First-principles data

Compound & System & Theory & Remark & out-of-plane IR intensity per cell [km/mol] \\
\hline
H–Si(100)(2×1) with one Si–H bond per dimer atom & band of the symmetric C-H stretch of CH3 bonded to Si (3 modes per cell) at the reacting site after the step Si-H* + SiMe3Cl → Si-SiMe3* + HCl, 1.2 nm² cell & rev-vdW-DF2 & not checked against measurements; the product may have lower forms & 11 \\